Calculated properties

compound  case  functional  remark  result
clean GaN(10-10)  surface Ga atom (bonded to H and 3 N; 0.1 Å above the adsorbate-free surface's top heavy atom) beside reacted SiH3(NiPr2) (split into C6H16NSi (on Ga and N) and H (on Ga)), surface concentration Γ = 1.01 nm⁻²  HSE06 ΔSCF on r²SCAN+rVV10 geometries  its lab check passed, but had no case like this; other products may be lower  core-level Ga 2p3/2 binding-energy shift (relative to the substrate's own line) 0.47 eV
bare β-Ga2O3(010)  surface Ga atom (bonded to H and 3 O; 0.1 Å above the adsorbate-free surface's top heavy atom) beside reacted Si2H6 (split into H5Si2 (on O) and H (on Ga)), coverage 0.73 per nm²  PBEsol ΔSCF on r²SCAN+rVV10 geometries  its lab check passed, but had no case like this; the surface is metastable, as it has a lower form; other products may be lower  core-level Ga 2p3/2 binding-energy shift (relative to the substrate's own line) 0.17 eV
clean In0.5Ga0.5As(110)  surface Ga atom (bonded to 3 As, and to O of the adsorbate; 0.6 Å below the adsorbate-free surface's top heavy atom) beside intact adsorbed H2O, surface concentration Γ = 0.69 nm⁻²  PBEsol ΔSCF on r²SCAN+rVV10 geometries  its lab check passed, but had no case like this; the alloy is an ordered stand-in  core-level Ga 2p3/2 binding-energy shift (relative to the substrate's own line) 0.16 eV
AlN(10-10) with 1 ML of NH2 on Al and 1 ML of H on N (1 ML = one per top-layer atom of that element)  Ga atom (bonded to 3 C, and to N of the surface) of intact adsorbed GaMe3, surface concentration Γ = 1.08 nm⁻²  r²SCAN ΔSCF on r²SCAN+rVV10 geometries  not checked against measurements  core-level Ga 2p3/2 binding-energy shift (relative to Ga bonded to 3 C in gaseous GaMe3) -2.93 eV; initial-state part of the Ga 2p3/2 shift (relative to Ga bonded to 3 C in gaseous GaMe3) -1.65 eV; final-state (screening) part of the Ga 2p3/2 shift (relative to Ga bonded to 3 C in gaseous GaMe3) -1.28 eV
a-InGaZnO4 with OH coverage of 6.9 nm⁻²  surface Ga atom (bonded to 3 O, and to N of the adsorbate; 1.0 Å below the adsorbate-free surface's top heavy atom) beside the adsorbed product of the step O-H* + Ta(NtBu)(NEt2)3 → O-Ta(NtBu)(NEt2)2* + HNEt2, surface concentration Γ = 0.86 nm⁻²  PBEsol ΔSCF on r²SCAN+rVV10 geometries  its lab check passed, but had no case like this; one small patch, and a learned potential made the glass; the surface is metastable, as it has a lower form; the product may have lower forms  core-level Ga 2p3/2 binding-energy shift (relative to the substrate's own line) 0.22 eV
α-cristobalite SiO2(101) surface with 4.9 single silanol groups per nm²  Ga atom (in C4H11GaN2; bonded to 2 N, and to 2 O of the surface) of the adsorbed product of the step O-Ga(NMe2)2* + H → O-Ga(NMe2)(NMeCH2)* + H2 (earlier: Ga(NMe2)3 monomer binds at O-H and loses NMe2 as HNMe2), surface concentration Γ = 0.61 nm⁻²  r²SCAN ΔSCF on r²SCAN+rVV10 geometries  not checked against measurements; the product may have lower forms  core-level Ga 2p3/2 binding-energy shift (relative to Ga bonded to 3 N in gaseous Ga(NMe2)3) 1.00 eV; initial-state part of the Ga 2p3/2 shift (relative to Ga bonded to 3 N in gaseous Ga(NMe2)3) 1.27 eV; final-state (screening) part of the Ga 2p3/2 shift (relative to Ga bonded to 3 N in gaseous Ga(NMe2)3) -0.27 eV
gaseous gallium monochloride (GaCl)  Ga atom (bonded to Cl), isolated molecule  all-electron r²SCAN ΔSCF on r²SCAN+rVV10 geometries  its lab check passed, but lacked some of these elements  core-level Ga 2p3/2 binding-energy shift (relative to Ga bonded to 3 C in gaseous GaMe3) 2.15 eV
H–Ge(100)(2×1) with one Ge–H bond per dimer atom  Ga atom (in C2H6Ga; bonded to 2 C, and to Ge of the surface) of the adsorbed product of the step Ge-H* + GaMe3 → Ge-GaMe2* + CH4, surface concentration Γ = 0.78 nm⁻²  PBEsol ΔSCF on r²SCAN+rVV10 geometries  not checked against measurements; the product may have lower forms  core-level Ga 2p3/2 binding-energy shift (relative to Ga bonded to 3 C in gaseous GaMe3) -1.47 eV
bare GaAs(110)  surface Ga atom (bonded to 3 As, and to N of the adsorbate; 0.2 Å below the adsorbate-free surface's top heavy atom) beside intact adsorbed SiH(NMe2)3, coverage 0.74 per nm²  PBEsol ΔSCF on r²SCAN+rVV10 geometries  its lab check passed, but had no case like this  core-level Ga 2p3/2 binding-energy shift (relative to the substrate's own line) 0.06 eV
OH/H-terminated Si(100)-(2×1) (one of each per dimer, all OH on the same side of the dimer row)  Ga atom (in C2H6Ga; bonded to 2 C, and to 2 O of the surface) of the adsorbed product of the step O-H* + GaMe3 → O-GaMe2* + CH4, surface concentration Γ = 0.85 nm⁻²  HSE06 ΔSCF on r²SCAN+rVV10 geometries  not checked against measurements; the surface is metastable, as it has a lower form; the product may have lower forms  core-level Ga 2p3/2 binding-energy shift (relative to Ga bonded to 3 C in gaseous GaMe3) -1.27 eV
clean amorphous Al2O3  Ga atom (in C2H6Ga; bonded to 2 C, and to 2 O of the surface) of reacted GaMe3 (split into C2H6Ga (on O) and CH3 (on Al)), surface concentration Γ = 0.90 nm⁻²  r²SCAN ΔSCF on r²SCAN+rVV10 geometries  not checked against measurements; one small patch, and a learned potential made the glass; other products may be lower  core-level Ga 2p3/2 binding-energy shift (relative to Ga bonded to 3 C in gaseous GaMe3) -0.26 eV; initial-state part of the Ga 2p3/2 shift (relative to Ga bonded to 3 C in gaseous GaMe3) 0.54 eV; final-state (screening) part of the Ga 2p3/2 shift (relative to Ga bonded to 3 C in gaseous GaMe3) -0.80 eV